Computed values

When a Lu atom occupying a Hf lattice site paired with a C atom occupying an O lattice site (Lu(Hf)–C(O)) in baddeleyite-type hafnium oxide (charge 0, spin 1/2, on the O site with 3 Hf at a mean 2.08 Å, about C1 symmetry, nucleus: O with 3 Hf at 2.04 to 2.13 Å, 2.72 Å from the atom with the most spin) is calculated with r2SCAN on HSE06 geometries (remark: in a test radical the isotropic part was over 25% off the all-electron value), the ¹⁷O A_iso is -11.5 MHz and the anisotropic part b of the ¹⁷O hyperfine interaction (A∥ = a_iso + 2b) is -4.54 MHz.